First-principles data

| formula | theory | remark | shortest bond from adsorbate O to surface Rh [Å] | longest O-O bond length within the adsorbate [Å] |
|---|---|---|---|---|
| O3 adsorbed on Rh(211) | rev-vdW-DF2 | some starts fell apart, so it may be short-lived | 1.93 | 1.41 |